Computed values

ωB97X-D3(BJ) gives gaseous Ti(NCO)(NMe2)3⁺ (doublet, cation of: tris(dimethylamido)(isocyanato)titanium) a shortest Ti-N distance (center to ligand) of 1.835 Å, a longest Ti-N distance (center to ligand) of 2.086 Å, a smallest N-Ti-N angle of 100 degrees and a largest N-Ti-N angle of 116 degrees.
DD-r2SCAN gives Sn_Hf-C_O in m-hafnium dioxide (on the O site with 4 Hf neighbours at a mean 2.20 Å, net spin 1 μB at charge -1 and 0 μB at charge -2) (remark: one charge is never the lowest (negative U); the host also self-traps holes; such barriers missed their lab check, and real ones can be far lower) a Marcus capture barrier (hole capture at charge -2) of 1.61 eV.